Sn2TiTe3Se3 (P1) was studied in r2SCAN+rVV10, where its near-Fermi-level density of states (DOS, window half-width ≈ 0.4 eV) equals 0.504 states/eV per atom.

Within vdW-DF3-opt1, a S_N center in Al2Ta4CN (P-3m1) (on 1 of 4 sublattice sites) is found to have a near-Fermi-level density of states (DOS, window half-width ≈ 0.4 eV) of 0.375 states/eV per atom.

Within r²SCAN, a neutral V_Ta center (site 3 of 4) in NbTa2CN2 (Cm) (36-atom host supercell) is found to have a near-Fermi-level density of states (DOS, window half-width ≈ 0.4 eV) of 0.387 states/eV per atom.

A neutral In_Au center in InAg2Au (P-3m1) (36-atom host supercell) was studied in r²SCAN (remark: doubtful), where its near-Fermi-level density of states (DOS, window half-width ≈ 0.4 eV) equals 0.309 states/eV per atom.

Nb3Te4 (P63/m) was studied in PBEsol, where its near-Fermi-level density of states (DOS, window half-width ≈ 0.4 eV) equals 0.429 states/eV per atom.

A Hf_Zr center in ZrScBa2O6 (Fm-3m) (on 1 of 4 sublattice sites) was studied in PBEsol, where its near-Fermi-level density of states (DOS, window half-width ≈ 0.4 eV) equals 0.716 states/eV per atom.

Within r2SCAN+SOC, Mo4NbTaP6 (P-6m2) is found to have a near-Fermi-level density of states (DOS, window half-width ≈ 0.4 eV) of 0.419 states/eV per atom.

A Ce_Nb center (4-fold site) in tetragonal Nb4N3 (12.5% Ce doping) was studied in HSE06, where its near-Fermi-level density of states (DOS, window half-width ≈ 0.4 eV) equals 0.401 states/eV per atom.

A neutral C_i center in Al2TaHf3C2 (P3m1) (32-atom host supercell) was studied in optB86b-vdW, where its near-Fermi-level density of states (DOS, window half-width ≈ 0.4 eV) equals 0.340 states/eV per atom.

Within BEEF-vdW, ordered Mo0.25W0.75Rh2 (Cm) is found to have a near-Fermi-level density of states (DOS, window half-width ≈ 0.4 eV) of 0.755 states/eV per atom.

Al8Mo3 (C2/m) was studied in rev-vdW-DF2 (remark: doubtful: the average over energy may be far from the value at the Fermi level itself, and can even change the other way), where its near-Fermi-level density of states (DOS, window half-width ≈ 0.4 eV) equals 0.197 states/eV per atom.

NbC2 (P63/mmc) was studied in HSE06, where its near-Fermi-level density of states (DOS, window half-width ≈ 0.4 eV) equals 0.281 states/eV per atom.

Within r²SCAN, Gd substituting for Hf (8-fold site) in Hf5Si3 (P63/mcm) (1 in 20) is found to have a near-Fermi-level density of states (DOS, window half-width ≈ 0.4 eV) of 0.455 states/eV per atom, a spin polarisation in the vicinity of the Fermi level of -0.34 %, a total magnetic moment per cell of 7.197 Bohr magnetons and a maximum local spin moment of 7.180 Bohr magnetons.

Within r²SCAN, a neutral Sr_i center in In7MgSr2 (P-4m2) (40-atom host supercell) is found to have a near-Fermi-level density of states (DOS, window half-width ≈ 0.4 eV) of 0.308 states/eV per atom.

Within LDA, a Pb_Ti center (14-fold site) in Ti4GeN2 (Cmcm) (on 1 of 24 sublattice sites) is found to have a near-Fermi-level density of states (DOS, window half-width ≈ 0.4 eV) of 0.527 states/eV per atom.

Si substituting for Al (5-fold site) in CaZn2Al2 (Cmme) (1 in 12) was studied in r²SCAN, where its near-Fermi-level density of states (DOS, window half-width ≈ 0.4 eV) equals 0.300 states/eV per atom.

Within PBEsol, ZrFe4Ge2 (P42/mnm) is found to have a near-Fermi-level density of states (DOS, window half-width ≈ 0.4 eV) of 0.931 states/eV per atom, a spin polarisation in the vicinity of the Fermi level of -0.05 %, a shear modulus (VRH average) of 91.91 GPa, a VRH-averaged elastic modulus E of 238.9 GPa, an elastic stiffness constant C11 of 267.8 GPa and an elastic stiffness constant C12 of 167.2 GPa.

A Pd_Ni center in Ni2PtCo3Fe6 (P4/mmm) (25% Pd doping) was studied in r²SCAN, where its near-Fermi-level density of states (DOS, window half-width ≈ 0.4 eV) equals 0.627 states/eV per atom, its spin polarisation in the vicinity of the Fermi level equals -58.92 %, its total magnetic moment per cell equals 48.85 Bohr magnetons and its maximum local spin moment equals 3.049 Bohr magnetons.

A neutral Ga_Ag center in Bi3GaAg3S8 (R-3m) (30-atom host supercell) was studied in r2SCAN+D3(BJ)-ATM, where its near-Fermi-level density of states (DOS, window half-width ≈ 0.4 eV) equals 0.073 states/eV per atom.

A neutral Ni_Si center in Ni2BeSi (P4/mmm) (32-atom host supercell) was studied in MGGAC, where its near-Fermi-level density of states (DOS, window half-width ≈ 0.4 eV) equals 0.470 states/eV per atom.

SnNi2Pd2Ge (P-1) was studied in BEEF-vdW, where its near-Fermi-level density of states (DOS, window half-width ≈ 0.4 eV) equals 0.284 states/eV per atom.

GaPd2Sc2 (Immm) was studied in HSE06, where its near-Fermi-level density of states (DOS, window half-width ≈ 0.4 eV) equals 0.472 states/eV per atom.

Within r2SCAN+SOC, W substituting for Nb in Hf4NbC5 (I4/m) (1 in 4) is found to have a near-Fermi-level density of states (DOS, window half-width ≈ 0.4 eV) of 0.219 states/eV per atom.

MoW5V6 (Immm) was studied in r²SCAN, where its near-Fermi-level density of states (DOS, window half-width ≈ 0.4 eV) equals 0.867 states/eV per atom.

Ta3Si5C8 (P3m1) was studied in rMGGAC, where its near-Fermi-level density of states (DOS, window half-width ≈ 0.4 eV) equals 0.273 states/eV per atom.

A Bi_Sn center (next to 2 Ag, 6 Cu and 4 Ni) in Sn3Cu4AgNi4 (Cm) (on 1 of 9 sublattice sites) was studied in r2SCAN+SOC, where its near-Fermi-level density of states (DOS, window half-width ≈ 0.4 eV) equals 0.479 states/eV per atom.

Within vdW-DF-cx, a neutral Ta_Hf center in TaHfSe3Te (P3m1) (24-atom host supercell) is found to have a near-Fermi-level density of states (DOS, window half-width ≈ 0.4 eV) of 0.446 states/eV per atom.

Within rev-vdW-DF2, an In_Ir center (8-fold site) in Al2PdIr2FeTi2 (P-4m2) (on 1 of 8 sublattice sites) is found to have a near-Fermi-level density of states (DOS, window half-width ≈ 0.4 eV) of 0.549 states/eV per atom, a spin polarisation in the vicinity of the Fermi level of 27.57 %, a total magnetic moment per cell of 2.753 Bohr magnetons and a maximum local spin moment of 1.018 Bohr magnetons.

black P (Cmce) was studied in LDA, where its near-Fermi-level density of states (DOS, window half-width ≈ 0.4 eV) equals 0.089 states/eV per atom, its shear modulus (VRH average) equals 28.98 GPa, its VRH-averaged elastic modulus E equals 69.79 GPa and its Poisson's ratio (Voigt–Reuss–Hill average) equals 0.204. In the lab, it shows a Young's modulus of 46 GPa (black phosphorus, suspended few-layer flakes 4-30 nm thick, in high vacuum, AFM nanoindentation). In the lab, P (white, I-43m) shows a shear modulus of 1.77 GPa and a Poisson's ratio of 0.335.

In substituting for Ge in Co2Ge (P4/nmm) (1 in 8) was studied in r²SCAN, where its near-Fermi-level density of states (DOS, window half-width ≈ 0.4 eV) equals 0.773 states/eV per atom, its spin polarisation in the vicinity of the Fermi level equals -44.41 %, its total magnetic moment per cell equals 21.94 Bohr magnetons and its maximum local spin moment equals 1.601 Bohr magnetons.

Within r²SCAN, a neutral O interstitial in Zr8NO3 (C2/m) (36-atom cell) is found to have a near-Fermi-level density of states (DOS, window half-width ≈ 0.4 eV) of 0.388 states/eV per atom.

Within r²SCAN, a neutral V_Au center (next to 8 Au, 1 Hf and 3 In) in InAu6Hf (C2/m) (32-atom host supercell) is found to have a near-Fermi-level density of states (DOS, window half-width ≈ 0.4 eV) of 0.263 states/eV per atom.